First-principles data

* thermal ALD of Ru on Ru(0001) from Ru(acac)2(CO)2, then AlH3(N(CH3)3), doses: 10 Pa for 2 s then 100 Pa for 10 s, with 5 s purges, acac: acetylacetonate: a mean-field microkinetic model on optB88-vdW//rev-vdW-DF2 (worse than guessing on published processes) (remark: this model missed its lab check; the model has no sink for the precursor's carbon, so any that stays limits growth; the cycles deposit an excess of the co-reactant's metal, off the film's composition, with solid AlN favoured; the co-reactant alone keeps depositing its own metal) net Ru growth per cycle (300 °C) 0.34 atoms/nm², net Ru growth per cycle (400 °C) 0.32 atoms/nm²